First-principles data

Within HSE06 hybrid DFT, a zirconium substitutional on hafnium adjacent to a titanium substitutional on hafnium in monoclinic HfO2 (space group P21/c, No. 14) (charge -1, spin 1/2, about C1 symmetry, nucleus: O with 1 Ti at 2.03 Å, 1 Zr at 2.03 Å and 1 Hf at 2.09 Å, 2.03 Å from the atom with the most spin) is found to have an atomic p spin population ρ_p (PAW sphere) of -0.002 electrons.
Within HSE06 hybrid DFT, a magnesium substitutional on aluminum adjacent to a fluorine substitutional on oxygen in alpha-Al2O3 (space group R-3c, No. 167) (charge +1, spin 1/2, about C1 symmetry, nucleus: O with 3 Al at 1.88 to 2.08 Å and 1 Mg at 2.22 Å, with the most spin) (remark: HSE06, which gave the structure, may spread the hole too far) is found to have an atomic p spin population ρ_p (PAW sphere) of 0.579 electrons.
Al on Zr's site next to Hf on Zr's site in monoclinic ZrO2 (space group P21/c) (charge 0, spin 1/2, about C1 symmetry, nucleus: O with 1 Al at 2.11 Å and 2 Zr at 2.32 to 2.33 Å, with the most spin) was studied in HSE06 hybrid DFT (remark: a lower, rearranged state exists), where its atomic p spin population ρ_p (PAW sphere) equals 0.703 electrons.
Within HSE06 hybrid DFT, a silicon substitutional on aluminum adjacent to a carbon substitutional on nitrogen in wurtzite AlN (charge +1, spin 1/2, about Cs symmetry, nucleus: N with 4 Al at 1.87 to 1.93 Å, 3.07 Å from the atom with the most spin) is found to have an atomic p spin population ρ_p (PAW sphere) of 0.047 electrons.